Calculated properties

## one N atom filling a single Si vacancy 0.3 Å beneath the Ni/Si-terminated (111) facet of NiSi, b < a < c setting, N relaxes off-site
BEEF-vdW on rescaled rev-vdW-DF2 geometries results
remark: the same calculation in rev-vdW-DF2 missed its lab check on pure metals
substitution energy of N for Si (N referenced to gas-phase NH3 minus 3/2 H2, Si to solid Si): 1.60 eV
E_seg (vs. equivalent site 4.9 Å deep, negative when this site is preferred): -2.18 eV

## Ga in place of one Si atom in the top plane of the Si-terminated NiSi2(111) surface
RPBE on rescaled rev-vdW-DF2 geometries results
remark: the same calculation in rev-vdW-DF2 missed its lab check on pure metals
substitution energy of Ga for Si (Ga referenced to gas-phase GaH3 minus 3/2 H2, Si to solid Si): -1.44 eV
E_seg (vs. equivalent site 4.6 Å deep, negative when this site is preferred): -0.10 eV

## one Br-for-Si substitution 4.4 Å deep in C54-type TiSi2(111) with Si termination, indices refer to a cell with a < b < c
BEEF-vdW on rescaled rev-vdW-DF2 geometries results
remark: the same calculation in rev-vdW-DF2 missed its lab check on pure metals; the clean surface is partly reconstructed
substitution energy ΔE_sub (Br source: HBr gas minus 0.5 H2, Si sink: solid Si): 2.56 eV

## Ga in place of one Si atom 4.2 Å below the Si-terminated MnP-type RhSi(011) surface, axes b < a < c
BEEF-vdW on rescaled rev-vdW-DF2 geometries results
remark: the same calculation in rev-vdW-DF2 missed its lab check on pure metals
substitution energy of Ga for Si (Ga referenced to gas-phase GaH3 minus 3/2 H2, Si to solid Si): -0.67 eV